{"formula": "Hf2CO", "sg": "No. 166", "xc": "PBE", "formation energy per atom [eV atom⁻¹]": -1.85}
{"formula": "InScYN3", "sg": "No. 44", "xc": "PET-MAD-S 1.6 (machine-learned potential)", "formation energy per atom [eV atom⁻¹]": -1.36}
{"formula": "Co3Sr2BaO6", "sg": "No. 5", "xc": "LDA", "formation energy per atom [eV atom⁻¹]": -1.93}
{"formula": "NbMoGe4", "sg": "Pmc21", "xc": "PET-MAD-S 1.6 (machine-learned potential)", "formation energy per atom [eV atom⁻¹]": -0.23}
{"formula": "Bi5SnNa2", "sg": "No. 139", "xc": "WC", "formation energy per atom [eV atom⁻¹]": -0.15}
{"formula": "Ta2MoWS8", "case": "sheet", "xc": "WC", "remark": "doubtful: it includes the strain energy of another functional's geometry", "formation energy per atom [eV atom⁻¹]": -1.01}
{"formula": "Ni3CoO6", "sg": "No. 146", "xc": "r2SCAN", "remark": "doubtful: it includes the strain energy of another functional's geometry", "formation energy per atom [eV atom⁻¹]": -1.14}
{"formula": "ZrSeTe", "sg": "No. 156", "xc": "MACE-MPA-0 (machine-learned potential)", "remark": "doubtful: it includes the strain energy of another functional's geometry", "formation energy per atom [eV atom⁻¹]": -1.09}